First-principles data

Q: What does r²SCAN give for an O atom (bonded to 2 In and 1 Ga; 3.23 Å from the defect) at an O vacancy holding one H (charge +1; as H on metal; the missing O was bonded to 1 In and 2 Ga; nearest metals Ga at 1.8 Å, In at 1.9 Å, Ga at 2.8 Å, Ga at 3.3 Å and Ga at 3.4 Å) in amorphous In-Ga-Zn-O (In:Ga:Zn = 2:3:1) (remark: not checked against measurements; a learned potential made the glass; without the cell's charged background, about 0.2 eV higher per unit of positive charge; with the core hole its sign may differ)?
A: The ΔEB(O 1s, initial state) with respect to the pristine-film O average is -0.31 eV and the initial-state O 1s core-level binding energy shift relative to the same atom in the defect-free structure is 0.05 eV.

Q: What does r²SCAN + T-matrix and Boltzmann transport give for O at the Sb position (OSb) in cubic AlSb (charge state +1, off-center O, free-carrier scattering neglected, defect concentration 1×10²⁰ cm⁻³) (remark: this method missed its lab check on dopants that give free carriers; the defect's scattering is probably a little low)?
A: The lattice thermal conductivity reduction at 300 K is 78 % and the thermal resistivity increment ΔW (300 K) is 55 m K/kW.

Task: estimate the detailed balance with unit sticking on optB88-vdW//rev-vdW-DF2 result for Al(N(CH3)2)2F adsorbed on Al/Ru-terminated RuAl(110) (remark: the same calculation in rev-vdW-DF2 missed its lab check on binding energies).
Answer: log10 k_des (s⁻¹) at 200 °C -10.5, log10 k_des (s⁻¹) at 300 °C -5.3 and log10 k_des (s⁻¹) at 400 °C -1.6

Q: What does r²SCAN+rVV10 give for the reaction Cl(g) → Cl(surface) on initially bare Ru(10-10), after adsorbing 2.2 Cl per nm² (0.92 nm² cell) (remark: this method missed its lab check; its electronic state is in doubt; r2SCAN+rVV10's magnetism here may be an artefact)?
A: The mean reaction energy between zero coverage and this coverage is -4.14 eV.

Q: What does rev-vdW-DF2 give for the splitting of surface-bound Si3H8 into adsorbed SiH3SiHSiH3 and one hydrogen adatom on the silicon-terminated (10-12) face of TaSi2 precovered with 15.7 fluorine atoms per square nanometer (periodic surface cell of 1.53 square nanometres) (remark: this method missed its lab check on clean surfaces' barriers; the layer has a lower arrangement that the search missed; the surface itself rearranges; counts from the reactant's rearranged layer; the top may be too high, as its layer is in a higher form than the reactant's; the search may have missed a lower arrangement of the layer; may include a further rebuilding of the surface; it binds differently on the clean surface)?
A: The ΔETS relative to the clean surface (gas-phase reference for both) is 1.70 eV.

Task: estimate the r²SCAN with half a core hole result for an O atom (of a hydroxyl; neighbours In at 2.09 Å (which has 5 O), In at 2.14 Å (6 O), In at 2.55 Å (6 O); H at 0.992 Å; 0.99 Å from the defect) at interstitial H (charge +1; as a hydroxyl; nearest metals In at 2.5 Å, In at 2.5 Å, In at 2.8 Å, In at 3.0 Å and In at 3.1 Å) in amorphous In-Ga-O with In:Ga = 2:1 (1 eV smearing, energy calibration from the experimental ZnO peak position) (remark: not checked against measurements; a learned potential made the glass).
Answer: O K-edge absorption intensity at the top of peak 1 of 2 (as a cross section) 0.68 Mb and O K-edge absorption cross section at the 2nd of 2 peaks 1.53 Mb

Q: What does B3LYP-D4/C-PCM give for aqueous-phase Si–F scission of Si(OH)3-F by the OH⁻ ion (explicit solvation by 2 further H2O, 1 mol dm⁻³ etchant, by an associative mechanism) (remark: this method missed its lab check)?
A: The Gibbs free energy rise ΔG (25 °C, between the two barrier-defining points of ωB97M-V) is 58.3 kJ/mol.

Q: What does r²SCAN give for H at the coincidence boundary between W (001) and TiN (001) (0.80 nm² of interface per solute atom, surface cell ratio 8:9, relative rotation 45°, residual TiN strain -0.2% / -0.2%) (remark: this method missed its lab check; an idealized interface, with no sites tried inside the TiN)?
A: The Δ(2γ_int) per solute atom in the Rice-Wang model, solute on the W fracture surface (negative = embrittling) is -0.74 eV and the segregation-induced change in ideal work of fracture per unit area, solute ending up on the W fracture surface is -0.15 J/m2.

Task: estimate the r²SCAN result for a Ga atom (with a share of the trapped electrons; neighbours O at 1.88, 1.95 and 2.03 Å; nearest metal Zn at 2.51 Å; 1.62 Å from the defect) at an O vacancy with one H 2.1 Å away (charge -1; as H on metal; the missing O was bonded to 1 Ga and 2 Zn; the metals nearest to the vacant site are Zn at 1.4 Å, Ga at 1.6 Å, Zn at 2.8 Å, Zn at 3.4 Å and Zn at 3.6 Å) in InGaZnO4 (amorphous) (remark: a learned potential made the glass; metals trap two of the electrons, and in HSE06 such forms are almost never as stable as charge +1).
Answer: ns(defect) − ns(no defect) within the same atom's sphere 0.16

Task: estimate the rev-vdW-DF2 result for the reaction cyclo[CCHCH(O)CHCH]* → cyclo[CCHCHCHCH]* + O* on Pt(111).
Answer: d(O–C) at the transition state for the bond being cleaved 1.88 Å, TS imaginary mode frequency with a frozen slab (absolute value) 391 cm⁻¹, net charge on the adsorbate at the saddle point (Bader partitioning) -0.49 e and zero-point vibrational energy correction to the forward reaction barrier -0.07 eV

Task: estimate the r²SCAN result for amorphous Ga-Sn-O (Ga:Sn = 1:1) (remark: a learned potential made the glass; not checked against measurements; sensitive to soft modes).
Answer: ionic part of the static dielectric constant 8.6

Q: What does optB88-vdW//rev-vdW-DF2 give for atomic Cl on Mo3Si(110), Si termination, precovered by 8.9 Cl per nm² (periodic surface cell of 1.35 square nanometres) (remark: the same calculation in rev-vdW-DF2 missed its lab check on clean surfaces; the layer rearranges into a higher form than its reference, and a lower one may exist)?
A: The surface binding energy of the adsorbate, Eb (negative if bound) is -2.03 eV and the change in E_ads with respect to the pristine surface (positive = less strongly bound) is 1.29 eV.

Q: What does r²SCAN + T-matrix and Boltzmann transport give for interstitial Fe in beta-Si3N4 (space group P63/m) (neutral, 2 unpaired electrons, 1e20 defects/cm³, 300 K, relaxation-time approximation) (remark: this method missed its lab check; leaves out scattering by the defect's spin or reorientation; may not be converged in the phonon mesh; this method makes the pure crystal's conductivity far too high; rough, as an atom is too loosely held to be harmonic)?
A: The phonon frequency at 50% cumulative lattice thermal conductivity is 4.7 THz and the phonon mean free path Λ corresponding to a normalized cumulative thermal conductivity of 50% is 230 nm.

Task: estimate the DD-PBE0 on HSE06 geometries result for the vacancy–Be complex (VN–BeB) in h-BN (at the measured lattice, charge +1, spin 1/2, about Cs symmetry, nucleus: B with 3 N at 1.43 to 1.48 Å, 2.38 Å from the atom with the most spin, mean of 2 alike) (remark: this charge is never the stable one).
Answer: isotropic ¹¹B hyperfine coupling constant 10.7 MHz, ¹¹B anisotropic hyperfine constant b (A∥ = a + 2b) 1.44 MHz, CQ(¹¹B) 3.60 MHz and Voronoi spin population of the atom 0.010 electrons

Task: estimate the r²SCAN+rVV10 result for the band of the symmetric stretch of H bonded to Mo and Si (mixed with the antisymmetric stretch of H bonded to Mo and Si; one mode per cell) at the reacting site before the step SiH2* → SiH* + H* (earlier: SiH4 dissociates at its bond to H, then the fragment gives H to the face) on clean (110) surface of molybdenum (slab model with a cell area of 1.1 nm²) (remark: not checked against measurements).
Answer: infrared band strength per cell for out-of-plane polarisation 8.9 km/mol

Q: What does HSE06-D3(BJ)//r²SCAN+rVV10 give for the etch step CH3F(g) → CH3 (on 1 O) + F (on 1 Al) (CH3F breaking its C-F bond) on bare α-Al2O3(1-102) (1.22 nm² cell) (remark: not checked against measurements)?
A: The reaction barrier measured from the adsorbed initial state is 1.87 eV, the E(TS) − E(separated reactants) is 1.07 eV and the activation energy of the reverse reaction is 2.66 eV.

Q: What does RPBE on rescaled r²SCAN geometries give for B at a vacancy trap on the Ru sublattice of intermetallic Ru2Al3 (space group #139) (B coordination: 4 Ru + 1 Al, one Al shifted from Al site to Ru site, includes vacancy creation, B source: B2H6 (H2 evolved), reference for removed Ru: pure element) (remark: not checked against measurements)?
A: The solution energy E_sol excluding zero-point energy is 2.30 eV and the energy of dissolution (r2SCAN ZPVE included) is 1.97 eV.

Q: What does ωB97M-V//r²SCAN+rVV10 give for the reaction Mg* + 2 Cl* + 2 Hdmae(g) → Mg vacancy + Mg(dmae)2(g) + 2 HCl(g) (dmae = 2-dimethylaminoethoxide) at a top Mg atom (originally bonded to 5 Cl) on MgCl2(10-14) facet (in-plane supercell area: 1.56 nm2) (remark: r2SCAN+rVV10 missed its lab check on which materials etch)?
A: The overall reaction energy per atom removed is 3.69 eV.

Task: estimate the ωB97M-V/SMD//B3LYP-D4 result for the intermediate formed in water when OH⁻ cleaves the Si-N bond of Si(NH2)3-NH2 (cluster model of Si3N4) (no further explicit waters, etchant at 1 mol/L, associative path; at this point: adduct).
Answer: Wiberg index of the scissile Si–N bond to the leaving group 0.72, IAO atomic charge at the Si centre 1.68 e, q_IAO(leaving N) -1.06 e and WBI of the newly formed Si–O bond 0.48

Task: estimate the optB86b-vdW result for single-layer SnS2 stacked on polar single-layer CuGaP2Se6 (√3×√3-on-1×1 heterostructure, rotation angle θ = 30°, misfit strain in the polar layer, which is polarized toward the SnS2 on its Cu-containing side) (remark: not checked against measurements).
Answer: E_VBM − E_vac (top side) -5.790 eV and CBM vs. vacuum (top surface) -5.346 eV

Task: estimate the ωB97X-D3(BJ) result for the gas-phase oxidative addition MoHCp(CO)2 + Si2H6 → MoH(SiH3)2Cp(CO)2.
Answer: Δ‡S at 298 K and 1 bar (singlet PES, referenced to separated reactants) -179.2 J/(mol K) and ZPE correction to the singlet barrier height measured from the isolated reactants 7.5 kJ/mol

Q: What does r²SCAN give for MgZnO2 (Pmc2₁) with 12.5% Ga substitution for Mg (2.6×10²¹ cm⁻³) (chemically ordered alloy, periodic neutral impurities, r2SCAN lattice of the undoped host, spin-orbit coupling neglected) (remark: not checked against measurements)?
A: The rms electron–defect scattering matrix element of the dopant multiplied by supercell volume Ω, for q = 0.96 Å⁻¹ at 1.88 eV from the conduction band edge is 55 eV Å³.

Task: estimate the optB88-vdW//rev-vdW-DF2 result for C adsorbed on the Si-terminated (112) surface of tetragonal WSi2 with 12.1 preadsorbed O atoms per nm² (periodic surface cell of 1.24 square nanometres) (remark: the same calculation in rev-vdW-DF2 missed its lab check on clean surfaces; the surface itself rearranges; the layer rearranges into a higher form than its reference, and a lower one may exist; may include a further rebuilding of the surface).
Answer: E_form using CH4 gas and H2 gas as references 2.21 eV and change in E_ads with respect to the pristine surface (positive = less strongly bound) 0.12 eV

Q: What does HSE06 ΔSCF give for a Si atom (bonded to 3 N at 1.73 to 1.77 Å and 1 Si at 2.63 Å; 1.3 Å from the defect's centre; 3.3 Å into the amorphous Si3N4 from the interface at the N face (000-1) of GaN) at an N vacancy (charge -1; 4.0 Å into the amorphous Si3N4 from the interface at the N face (000-1) of GaN) in a stack of Si3N4 on the polar faces of GaN (remark: atoms' shifts narrowly missed their lab check; one small model of the interface; a bond of the stack has broken; the frozen core made Si's shifts 12% too large in test molecules)?
A: The silicon 2p binding energy minus its average over the interior of the amorphous Si3N4 lacking the defect is -1.63 eV.